wurtzite GaN (P63mc), Pd on Ga's site, net spin 2 μB at charge +1 and 3 μB at charge 0 / HISS (remark: this method missed its lab check) / (0/+1) level relative to the valence band maximum 0.66 eV / (0/+1) level's depth below the conduction band minimum 3.40 eV
4H-silicon carbide, Hf(C) defect, site 2b, first coordination shell 4 × Si, average site–Si distance 1.88 Å / r2SCAN with HSE06 band edges (remark: spin-orbit coupling matters here, and is left out; less sure for a partly filled d or f shell; an unsure finite-size correction; the host's gap may be too narrow) / (+2/+3) level relative to the valence band maximum 0.33 eV / (+2/+3) level's depth below the conduction band minimum 2.81 eV
baddeleyite (zirconium dioxide), Ca(Zr) defect / DD-RSH-CAM / (-2/0) level relative to the valence band maximum 1.96 eV / (-2/0) level's depth below the conduction band minimum 4.33 eV
rhombohedral antimony(III) telluride (R-3m), Tiᵢ defect / HSE06 hybrid DFT (remark: an unsure finite-size correction; a lower state may be missing; spin-orbit coupling matters here, and is left out; less sure for a partly filled d or f shell; a charge may not be stable; this method missed its lab check) / (+2/+3) level relative to the valence band maximum 0.14 eV / (+2/+3) level's depth below the conduction band minimum 0.30 eV
As on Te's site in free-standing monolayer 2H-MoTe2 / dielectric-dependent range-separated hybrid r2SCAN (remark: a charge is only barely stable; such values missed their lab check) / (0/+1) level relative to the valence band maximum 0.07 eV / (0/+1) level's depth below the conduction band minimum 1.83 eV / Fermi-level position of the +1/0 charge-state transition, with the vacuum level as zero -5.33 eV
orthorhombic hafnia (Pca2₁), Sr(Hf) defect, energetically preferred configuration in each charge state / DD-r2SCAN (remark: not checked against measurements) / (-2/0) level relative to the valence band maximum 1.51 eV / ∂(ε(0/-2) − E_VBM)/∂P 2 meV/GPa / linear pressure coefficient of E_CBM − ε(0/-2) 10 meV/GPa
free-standing 2H-MoS₂ monolayer with Cr at the Mo site / HSE06 hybrid DFT (remark: such values missed their lab check) / (0/+1) level relative to the valence band maximum -0.14 eV / (0/+1) level's depth below the conduction band minimum 2.36 eV / Fermi-level position of the +1/0 charge-state transition, with the vacuum level as zero -6.51 eV / (-1/0) level relative to the valence band maximum 1.78 eV / (-1/0) level's depth below the conduction band minimum 0.45 eV / Fermi-level position of the 0/-1 charge-state transition, with the vacuum level as zero -4.60 eV
hexagonal lanthana (P-3m1), Mn(La) defect, μ_tot(q = +4) = 2 μB, μ_tot(q = +3) = 1 μB / DD-r2SCAN (remark: the spin is unsure; may be a broken-symmetry spin state; the host itself traps this carrier about as well) / (+3/+4) level relative to the valence band maximum 0.93 eV / (+3/+4) level's depth below the conduction band minimum 5.10 eV
c-boron nitride, Ni(B) defect, energetically preferred configuration in each charge state / DD-r2SCAN (remark: not checked against measurements) / (-1/0) level relative to the valence band maximum 3.04 eV / ∂(ε(0/-1) − E_VBM)/∂P 7 meV/GPa / linear pressure coefficient of E_CBM − ε(0/-1) -3 meV/GPa
N on O's site in amorphous In-Zn oxide (In:Zn = 1:2), at an O site originally bonded to Zn at 1.88 Å, Zn at 1.92 Å, Zn at 1.94 Å, Zn at 2.12 Å / r2SCAN meta-GGA (remark: a learned potential made the glass; not checked against measurements, and a related check on crystals missed; one site in one model; in a larger cell the conduction band may take its electrons) / (-1/+1) level relative to the valence band maximum 0.69 eV
1T-hafnium disulphide, Ru(Hf) defect / DD-RSH-CAM (remark: less sure for a partly filled d or f shell) / (-1/0) level relative to the valence band maximum 0.74 eV / (-1/0) level's depth below the conduction band minimum 1.30 eV / (-2/-1) level relative to the valence band maximum 1.50 eV / (-2/-1) level's depth below the conduction band minimum 0.55 eV
diamond cubic silicon, Niᵢ-B(Si) complex, μ_tot(q = 0) = 1 μB, μ_tot(q = -1) = 0 μB / r2SCAN meta-GGA (remark: this method missed its lab check) / (-1/0) level relative to the valence band maximum 0.18 eV / (-1/0) level's depth below the conduction band minimum 0.59 eV